First-principles data

- monoclinic HgIn2Se2Te2 (C2, No. 5): DFT-HSE06 D_calc 6.055 g/cm3, mean nearest-neighbour (NN) spacing 2.684 Å, lattice parameter a 8.613 Å, lattice constant b 12.03 Å, unit-cell edge length c 6.183 Å, interaxial angle β in the conventional cell 133.8 °
- Ge5S4Te (C2/m): DFT-HSE06 cell volume per atom 21.4 A^3/atom